DFT results

| Crystal | Space group | Theory | Result |
|---|---|---|---|
| LiNbO3-type PbZnO₃ | #161 | HSE06 | theoretical direct band gap 1.17 eV; theoretical band gap with SOC 1.18 eV; theoretical direct gap Eg,dir with spin-orbit coupling included 1.18 eV |
| saltonseaite (K₃NaMnCl₆) | - | HSE06 | theoretical direct band gap 5.67 eV |
| MgMnO₂ | #166 | HSE06 | theoretical direct band gap 3.60 eV |
| H2SO4 | C2/c | HSE06 | theoretical direct band gap 8.73 eV; theoretical band gap with SOC 8.37 eV |
| Tl₃CuF₆ | #166 | HSE06 | theoretical direct band gap 1.75 eV; theoretical band gap with SOC 1.73 eV |
| C19H16BrNO | P21 | HSE06 | theoretical direct band gap 2.90 eV; theoretical band gap with SOC 2.86 eV |
| RbIn₂AcCl₆ | #146 | HSE06 | theoretical direct band gap 4.28 eV; theoretical band gap with SOC 4.13 eV; theoretical direct gap Eg,dir with spin-orbit coupling included 4.26 eV |
| thortveitite-type Cd₂V₂O₇ | - | HSE06 | theoretical direct band gap 4.21 eV; theoretical band gap with SOC 3.95 eV |
| EuZnH₄ | #62 | HSE06 | theoretical direct band gap 1.87 eV |
| PbNi₂F₉ | #5 | HSE06 | theoretical direct band gap 1.34 eV; theoretical band gap with SOC 1.33 eV |
| Tl₃Ce₂YSe₆ | #12 | r²SCAN+rVV10 | theoretical direct band gap 0.91 eV |
| C7H11NO5 | P-1 | HSE06 | theoretical direct band gap 3.82 eV; theoretical band gap with SOC 3.78 eV |
| KWSbO₆ | #46 | HSE06 | theoretical direct band gap 4.67 eV; theoretical band gap with SOC 4.44 eV; theoretical direct gap Eg,dir with spin-orbit coupling included 4.56 eV |
| C₆H₁₂ClCuNO₅ | #9 | HSE06 | theoretical direct band gap 4.03 eV |
| PdGa₂Br₄Cl₄ | #12 | HSE06 | theoretical direct band gap 2.89 eV; theoretical band gap with SOC 2.83 eV |
| K2Co2F7 | Ama2 | HSE06 | theoretical direct band gap 1.96 eV |